According to DD-PBE0 on HSE06 geometries, an iron-for-gallium substitution in beta-Ga₂O₃ (charge -1, spin 2, on the Ga site with 6 O at a mean 2.00 Å, about Cs symmetry, nucleus: Ga with 4 O at 1.81 to 1.87 Å, 3.34 Å from the atom with the most spin, mean of 2 alike) has a nuclear quadrupole coupling constant (NQCC) of gallium-69 of 19.2 MHz and a net spin within the atom's Voronoi cell of 0.005 electrons.

According to DD-PBE0 on HSE06 geometries, the manganese-zinc pair (Mn_Ga–Zn_Ga) in gallium nitride GaN (charge +1, spin 1, about Cs symmetry, nucleus: Ga with 4 N at 1.93 to 2.03 Å, 3.2 Å from the atom with the most spin) has a nuclear quadrupole coupling constant (NQCC) of gallium-69 of 26.0 MHz and a net spin within the atom's Voronoi cell of 0.007 electrons.